Task: estimate the r2SCAN result for D019 Ir3Mo.
Answer: average Mo vibrational frequency ω_av 212 cm⁻¹ and average Ir vibrational frequency ω_av 150 cm⁻¹

Task: estimate the r2SCAN result for Pr2O2Se in P-3m1, No. 164.
Answer: average Pr vibrational frequency ω_av 140 cm⁻¹, average O vibrational frequency ω_av 372 cm⁻¹ and average Se vibrational frequency ω_av 142 cm⁻¹

Task: estimate the r2SCAN+rVV10 result for Bi2CaF12 in P-1, No. 2.
Answer: average Ca vibrational frequency ω_av 223 cm⁻¹, average Bi vibrational frequency ω_av 148 cm⁻¹ and average F vibrational frequency ω_av 287 cm⁻¹

Task: estimate the r2SCAN result for HoWB4 in Pbam.
Answer: average Ho vibrational frequency ω_av 139 cm⁻¹, average W vibrational frequency ω_av 186 cm⁻¹ and average B vibrational frequency ω_av 619 cm⁻¹

Task: estimate the r2SCAN+rVV10 result for CaSeO4·2H2O in C2/c, No. 15.
Answer: average Ca vibrational frequency ω_av 212 cm⁻¹, average H vibrational frequency ω_av 1670 cm⁻¹, average Se vibrational frequency ω_av 338 cm⁻¹ and average O vibrational frequency ω_av 419 cm⁻¹

Task: estimate the r2SCAN result for PtAgTeO6 in C2/c, No. 15.
Answer: average Ag vibrational frequency ω_av 129 cm⁻¹, average Pt vibrational frequency ω_av 197 cm⁻¹, average Te vibrational frequency ω_av 237 cm⁻¹ and average O vibrational frequency ω_av 462 cm⁻¹

Task: estimate the r2SCAN+rVV10 result for vacancy-ordered double perovskite SnCs2I6.
Answer: average Cs vibrational frequency ω_av 43 cm⁻¹, average Sn vibrational frequency ω_av 127 cm⁻¹ and average I vibrational frequency ω_av 68 cm⁻¹

Q: What does r2SCAN+U give for GeMoO4 in I4_1md, No. 109?
A: The average Ge vibrational frequency ω_av is 257 cm⁻¹, the average Mo vibrational frequency ω_av is 257 cm⁻¹ and the average O vibrational frequency ω_av is 484 cm⁻¹.

Q: What does r2SCAN+rVV10 give for C3H5N9 in P-1?
A: The average C vibrational frequency ω_av is 932 cm⁻¹, the average H vibrational frequency ω_av is 1695 cm⁻¹ and the average N vibrational frequency ω_av is 724 cm⁻¹.

Q: What does r2SCAN give for PtNa3H4 in Cmcm, No. 63?
A: The average Na vibrational frequency ω_av is 146 cm⁻¹, the average Pt vibrational frequency ω_av is 84 cm⁻¹ and the average H vibrational frequency ω_av is 1028 cm⁻¹.

Task: estimate the r2SCAN+rVV10 result for Ag2CuPTe4 in I-4.
Answer: average Ag vibrational frequency ω_av 79 cm⁻¹, average Cu vibrational frequency ω_av 134 cm⁻¹, average P vibrational frequency ω_av 280 cm⁻¹ and average Te vibrational frequency ω_av 107 cm⁻¹

Q: What does r2SCAN give for Cs3B12H12Br in R-3m, No. 166?
A: The average Cs vibrational frequency ω_av is 51 cm⁻¹, the average B vibrational frequency ω_av is 719 cm⁻¹, the average H vibrational frequency ω_av is 1374 cm⁻¹ and the average Br vibrational frequency ω_av is 73 cm⁻¹.